Computed values

r2SCAN+U run on triclinic silver manganese phosphate (P1̄, No. 2), (011) face, terminated by 2 O over 2 O and Ag₂MnP₂ finished: empty surface states below conduction bottom = 0.21 eV, tensile surface stress averaged over directions = 2.1 N/m
r2SCAN+U run on trigonal Sr₃MnSi₂O₈ (P3̄m1, No. 164), (112̄0) face, terminated by 2 O over Sr₃MnSi₂O₄ finished: empty surface states below conduction bottom = 0.98 eV, tensile surface stress averaged over directions = 1.0 N/m
r2SCAN run on monoclinic Ca₂WO₅ (C2, No. 5), (100) face, terminated by O over Ca finished: empty surface states below conduction bottom = 0.11 eV, tensile surface stress averaged over directions = 2.4 N/m
r2SCAN run on Lu2Cu2O5 (Pna21), (100) surface, ending in half a plane of O over Cu, Lu, half a plane of O, O, 2 O, Lu, Cu, Cu, Lu, 2 O, O, 2 O, Lu, Cu, Cu, Lu, 2 O, O, 2 O, Lu, Cu, Cu, Lu, 2 O and O finished: empty surface states below conduction bottom = 0.57 eV, tensile surface stress averaged over directions = 0.3 N/m
r2SCAN+rVV10 run on monoclinic Ba₄Fe₃Se₁₀ (P2₁/c, No. 14), (010) face, terminated by Se over a half layer of Fe, Se, Se, Ba, Ba and FeSe₂ finished: empty surface states below conduction bottom = 0.39 eV, tensile surface stress averaged over directions = 0.2 N/m
r2SCAN run on β-boric oxide (Cmc2₁, No. 36), (010) face, terminated by O over B finished: empty surface states below conduction bottom = 1.99 eV, tensile surface stress averaged over directions = 1.5 N/m
r2SCAN+U run on SrV2O(PO4)2 (Pnma), (100) surface, ending in Sr over O, half a plane of O and P finished: empty surface states below conduction bottom = 0.56 eV, tensile surface stress averaged over directions = 1.3 N/m
r2SCAN run on triclinic NaTbP₂S₆ (P1̄, No. 2), (101) face, terminated by 2 S over S (remark: 4f levels left out) finished: empty surface states below conduction bottom = 0.13 eV, tensile surface stress averaged over directions = 0.3 N/m
r2SCAN run on hexagonal erbium(III) hydroxide (P6₃/m, No. 176), (112̄0) face, terminated by 2 H over O and O (remark: 4f levels left out) finished: empty surface states below conduction bottom = 0.14 eV, tensile surface stress averaged over directions = 0.8 N/m
r2SCAN+U run on monoclinic IrV₃O₉ (C2/c, No. 15), (001) face, terminated by a half layer of IrO over O finished: empty surface states below conduction bottom = 0.67 eV, tensile surface stress averaged over directions = -0.1 N/m
r2SCAN run on LaIrO3 (Pnma), (100) surface, ending in 2 O over La finished: empty surface states below conduction bottom = 0.69 eV, tensile surface stress averaged over directions = 1.9 N/m
r2SCAN+rVV10 run on tetragonal Sr₄BiSbO (I4mm, No. 107), (110) face, terminated by a half layer of Sr over Sr₂BiSbO finished: empty surface states below conduction bottom = 0.14 eV, tensile surface stress averaged over directions = 0.3 N/m